At the SevenNet-l3i5 (machine-learned potential) level, trigonal Cr2MnSb3 (P-3m1) shows a volume of 20.3 Å³/atom. At the HSE06@PBE level, tetragonal GeHf2O8Si (I-4) shows a computed band gap of 6.57 eV. At the DFT-PBEsol level, tetragonal O6Pb2TaTi (P4/mmm) (uniaxial strain ε = -1% along [100]) shows a computed band gap of 0.00 eV. According to DFT (LDA), GeSiO4 (F-43m) has an energy of formation of -2.35 eV/atom. At the DFT-PBE level, Zr3Ni3Sb4 (I-43d) shows a net moment of 0.00 μB/atom. At the PET-MAD-S 1.6 (machine-learned potential) level, orthorhombic Ge2NbSi2Ti (F222) (uniaxial strain ε = -1% along [010]) shows a volume of 15.0 Å³/atom. At the DFT-PBE level, Nb2AsP (Imm2) (+2% uniaxial strain along [001]) shows a volume of 17.0 Å³/atom. At the DFT-PBE level, tetragonal NbO5Ta (I4mm) shows an energy of formation of -2.65 eV/atom. At the PET-OMAD-S (machine-learned potential) level, hcp Re (P6_3/mmc) (+1.5% (0001) biaxial strain, out-of-plane dimension fixed) (remark: without LO-TO splitting) shows a top optical phonon of 139 cm-1. According to HSE06@PBE, rhombohedral AlInO3 (R3) has a computed smallest direct gap of 4.355 eV. At the TPSS level, hexagonal CoNi2Pd (P-6m2) (remark: doubtful: it includes the strain energy of another functional's geometry) shows an energy of formation of 0.08 eV/atom. At the DFT-PBEsol level, Ta2O5 (Pmmn) (-0.5% uniaxial strain along [001]) shows a mean electron mass of 0.41 m_e. At the MACE-MPA-0 (machine-learned potential) level, SnSiO4 (F-43m) shows a volume of 22.9 Å³/atom. According to DFT-PBE, hexagonal AlC2Ti3 (P6_3/mmc) has a volume of 12.8 Å³/atom. At the DFT-r2SCAN level, SrCd2Si2 (P-3m1) shows a density of 4.817 g/cm³, a mean distance to the nearest neighbour of 2.778 Å, a lattice constant a of 4.505 Å, a lattice constant c of 7.231 Å and a mean distance from the Cd site to its 4 nearest neighbours of 2.679 Å. According to PET-OMat-S (machine-learned potential), monoclinic As6GaIn7Sb2 (Pm) (+0.8% equibiaxial strain in (100)) has a volume of 30.8 Å³/atom. According to SevenNet-l3i5 (machine-learned potential), cubic GeO3Sn (Pm-3m) has an energy of formation of -0.92 eV/atom. According to optB88-vdW, a freestanding sheet of HfS4Zr (uniaxial strain of +3% in the sheet plane, transverse to the shortest primitive vector, no Poisson relaxation) has an ionization energy of 6.74 eV. At the r2SCAN+D3(BJ) level, Ga2AlN3 (P63mc) (remark: doubtful: it includes the strain energy of another functional's geometry) shows an energy of formation of -1.05 eV/atom. At the DFT-r2SCAN level, monoclinic Al3InMg3O12Sc2 (Cm) (+1.5% equibiaxial strain in (001)) shows a lattice constant a of 5.724 Å, a lattice constant b of 9.914 Å, a lattice constant c of 8.424 Å, a density of 3.927 g/cm³, a mean distance to the nearest neighbour of 1.933 Å and a shortest distance from O to its first shell of neighbours of 1.830 Å. According to LAK, hcp Ir (P63/mmc) (+2% biaxial strain in the (0001) plane) (remark: doubtful) has a mean Fermi velocity of 4.753 10⁵ m/s and an energy relative to the unstrained cell of 19.43 meV/atom. At the MACE-MPA-0 (machine-learned potential) level, rhombohedral CdN2Sn (R3m) shows a shear modulus (Hill average) of 37.48 GPa, a Young's modulus (Hill average) of 102.0 GPa, an elastic constant C11 of 180.2 GPa, an elastic constant C12 of 97.32 GPa, an elastic constant C13 of 82.28 GPa and an elastic constant C33 of 211.2 GPa. According to DFT-PBEsol, FePtNi2 (P2/m) (+2.25% biaxial strain in the (010) plane) has a density of states within about 0.4 eV of the Fermi level of 0.959 states/eV per atom, a spin polarisation near the Fermi level of -50.01 %, a largest spin moment on one atom of 2.974 μB, an energy relative to the unstrained cell of 8.581 meV/atom and a mean in-plane stress, positive in tension of 4.922 GPa. According to DFT-PBEsol, Ga3PAsSb (P3m1) (+0.75% biaxial strain in the (0001) plane) has a lattice constant a of 4.088 Å, a lattice constant c of 9.931 Å, a density of 5.047 g/cm³, a mean distance to the nearest neighbour of 2.439 Å, a shortest distance from Ga to its first shell of neighbours of 2.363 Å and a longest distance from Ga to its first shell of neighbours of 2.644 Å.